Computed values

Task: estimate the PET-OMat-S (machine-learned potential) result for NiCu6In (space group No. 187).
Answer: elastic stiffness coefficient c44 37.11 GPa, Hill-averaged Poisson ratio 0.371, speed of sound (longitudinal, polycrystalline) 4.584 km/s, transverse acoustic velocity v_T in polycrystalline form 2.076 km/s and elastic-constant Debye temperature T_D 297.3 K

Task: estimate the PET-OMat-S (machine-learned potential) result for CaNi3SiGe3O12 (space group No. 148).
Answer: elastic stiffness coefficient c44 113.2 GPa, Hill-averaged Poisson ratio 0.262, speed of sound (longitudinal, polycrystalline) 7.895 km/s, transverse acoustic velocity v_T in polycrystalline form 4.483 km/s and elastic-constant Debye temperature T_D 699.2 K

Q: What does PET-MAD-S 1.6 (machine-learned potential) give for Hf3Pd2Pb3 (space group P-62m)?
A: The elastic stiffness coefficient c44 is 26.69 GPa, the Hill-averaged Poisson ratio is 0.355, the speed of sound (longitudinal, polycrystalline) is 3.339 km/s, the transverse acoustic velocity v_T in polycrystalline form is 1.583 km/s and the elastic-constant Debye temperature T_D is 191.3 K.

Q: What does SevenNet-0 (machine-learned potential) give for Mg3HgZn3O7 (space group No. 160)?
A: The elastic stiffness coefficient c44 is 27.42 GPa, the Hill-averaged Poisson ratio is 0.365, the speed of sound (longitudinal, polycrystalline) is 5.482 km/s, the transverse acoustic velocity v_T in polycrystalline form is 2.525 km/s and the elastic-constant Debye temperature T_D is 359.6 K.